First-principles data

According to r2SCAN+rVV10, HfTaAs2 in P-6m2 has a ΔEf of -0.84 eV per atom.
According to DFT (r2SCAN), Ta2Mo3 in I4/mmm has a ΔEf of -0.20 eV per atom.
At the DFT (r2SCAN) level, weberite-type Ag2Te2O7 shows a ΔEf of -0.80 eV per atom.
At the DFT (r2SCAN) level, Fe5CoB2 in Pmmn shows a ΔEf of -0.20 eV per atom.
According to r2SCAN+rVV10, Na3C4S in P3m1 has a ΔEf of -0.41 eV per atom.
According to r2SCAN+rVV10, GaBi (gallium bismuthide) in P4/nmm has a ΔEf of 0.08 eV per atom.
According to revTPSS, ScPb6As7 in R-3 has a ΔEf of -0.09 eV per atom.
At the DFT (r2SCAN) level, HfO2 in Pbcn shows a ΔEf of -3.77 eV per atom. Experiment gives HfO2 (phase not stated) a formation enthalpy of -1120 kJ/mol (298 K).
According to DFT (r2SCAN), Nd6WO12 in R-3 has a ΔEf of -3.44 eV per atom. In experiments on Nd6WO12 (phase not stated), the formation enthalpy is -6466 kJ/mol.
At the DFT (r2SCAN) level, Ta2WSi6 in C222 shows a ΔEf of -0.37 eV per atom.
At the DFT (r2SCAN) level, Zr7TaN8 in Fm-3m shows a ΔEf of -1.82 eV per atom.
At the DFT (r2SCAN) level, BaSr8La3O12 in P4/mmm shows a ΔEf of -2.92 eV per atom.